trinickel boride (space group R3̄c, rhombohedral); PBEsol+DMFT; largest lasting magnetic moment of any d shell in the paramagnetic regime: 0.061 μB; max. d-shell μ_inst: 1.027 μB; quasiparticle mass renormalization: 1.417
TiSi₂C₃ (space group P3m1, trigonal), ε_biax = +0.5% in the (101̄0) plane; PBEsol+DMFT; largest lasting magnetic moment of any d shell in the paramagnetic regime: 0.067 μB; max. d-shell μ_inst: 1.462 μB
molybdenum, ε_biax = +1.6% in the (110) plane, all other strains zero; PBEsol+DMFT; largest lasting magnetic moment of any d shell in the paramagnetic regime: 0.087 μB; max. d-shell μ_inst: 1.753 μB; quasiparticle mass renormalization: 1.107
Ti₂Ag₃ (space group C2/m, monoclinic); PBEsol+DMFT; largest lasting magnetic moment of any d shell in the paramagnetic regime: 0.738 μB; max. d-shell μ_inst: 1.817 μB; quasiparticle mass renormalization: 1.639
FePd2Cu (space group Fmmm); PBEsol+DMFT; largest lasting magnetic moment of any d shell in the paramagnetic regime: 2.905 μB; max. d-shell μ_inst: 3.014 μB
Sr₂LaFeRu₂O₉ (space group P3̄m1, trigonal); PBEsol+DMFT; largest lasting magnetic moment of any d shell in the paramagnetic regime: 4.587 μB; max. d-shell μ_inst: 4.630 μB
MnCo₂FeN (space group P4/mmm, tetragonal); PBEsol+DMFT; largest lasting magnetic moment of any d shell in the paramagnetic regime: 2.920 μB; max. d-shell μ_inst: 3.256 μB
CrFeCoSi (space group F4̄3m, cubic); PBEsol+DMFT; largest lasting magnetic moment of any d shell in the paramagnetic regime: 1.970 μB; max. d-shell μ_inst: 2.378 μB
LuTiGe (space group P4/nmm, tetragonal); PBEsol+DMFT; largest lasting magnetic moment of any d shell in the paramagnetic regime: 0.306 μB; max. d-shell μ_inst: 1.662 μB; quasiparticle mass renormalization: 1.254
VPb₂I₆ (space group C2/m, monoclinic); PBEsol+DMFT; largest lasting magnetic moment of any d shell in the paramagnetic regime: 3.010 μB; max. d-shell μ_inst: 3.090 μB
AuPdSn (space group F4̄3m, cubic), lattice parameters set to AuInSn values; PBEsol+DMFT; largest lasting magnetic moment of any d shell in the paramagnetic regime: 0.020 μB; max. d-shell μ_inst: 0.657 μB; quasiparticle mass renormalization: 1.021
geikielite (magnesium titanate), -4.5% uniaxial strain parallel to [0001]; PBEsol+DMFT; largest lasting magnetic moment of any d shell in the paramagnetic regime: 0.000 μB; max. d-shell μ_inst: 1.166 μB
Co₄Al₃Ge (space group P4/mmm, tetragonal); PBEsol+DMFT; largest lasting magnetic moment of any d shell in the paramagnetic regime: 0.290 μB; max. d-shell μ_inst: 1.339 μB; quasiparticle mass renormalization: 1.518
Nb2GaP (space group R-3m); PBEsol+DMFT; largest lasting magnetic moment of any d shell in the paramagnetic regime: 0.068 μB; max. d-shell μ_inst: 1.723 μB; quasiparticle mass renormalization: 1.083
MgZrPdAl (space group F4̄3m, cubic); PBEsol+DMFT; largest lasting magnetic moment of any d shell in the paramagnetic regime: 0.023 μB; max. d-shell μ_inst: 0.742 μB; quasiparticle mass renormalization: 1.009
Lu₃FeSb (space group Pm3̄m, cubic); PBEsol+DMFT; largest lasting magnetic moment of any d shell in the paramagnetic regime: 0.219 μB; max. d-shell μ_inst: 1.631 μB; quasiparticle mass renormalization: 1.103